Simulation summary

cubic gallium(III) arsenide (F-43m, cubic), Se_As at the (110) APB, slid along the fault plane from the ideal geometry, net charge +1, vs. the equivalent bulk site
functional: PBEsol on rescaled r2SCAN geometries (VASP)
remark: not checked against measurements
segregation energy at a site with 1 arsenic and 3 gallium neighbours, 1.1 Å from the fault centre: 0.350 eV
relative energy of the site adjacent to 4 gallium atoms at a distance of 3.0 Å from the middle of the fault: -0.042 eV

hexagonal silicon carbide (P6$_{3}$mc, hexagonal), N_Si at the (4,1) SF on (0001), 4H, Zhdanov sequence running toward the Si face, q = +1, with respect to the same defect at the bulk cubic site on the polar fault's low-energy side
functional: HSE06 on r2SCAN geometries (VASP)
remark: not checked against measurements; uncertain by about 0.005 eV from the potential step across the fault
site energy at 0.3 Å from the fault center toward the cation face (cubic stacking): 0.130 eV
site energy at 2.2 Å from the fault center toward the anion face (cubic stacking): 0.057 eV
site energy at 4.7 Å from the fault center toward the anion face (cubic stacking): -0.019 eV